The (011) face of Sc2W3Si4 (scandium tungsten silicide) [Pnma] was studied in r2SCAN meta-GGA, where its work function φ equals 4.27 eV. The (113) face of Pd5SnP (palladium tin phosphide) [P4/mmm] was studied in r2SCAN meta-GGA, where its work function φ equals 4.68 eV. The (100) face of KAu2Sn intermetallic [Pnma] was studied in r2SCAN meta-GGA, where its work function φ equals 2.87 eV. The (112) face of Sc6Pt5Ag intermetallic [Immm] was studied in r2SCAN meta-GGA, where its work function φ equals 3.41 eV. Within r2SCAN meta-GGA, the (120) face of Sc20O19 (scandium oxide) [I4/m] is found to have a work function φ of 2.19 eV. The (100) face of CaNi4Sn2 intermetallic [I4/mcm] (no spin) was studied in r2SCAN meta-GGA, where its work function φ equals 3.14 eV. The (001) face of HfZr2Ir3 intermetallic [Immm] was studied in r2SCAN meta-GGA, where its work function φ equals 4.00 eV. The (110) face of TaMo intermetallic [Cmmm] was studied in r2SCAN meta-GGA, where its work function φ equals 4.25 eV.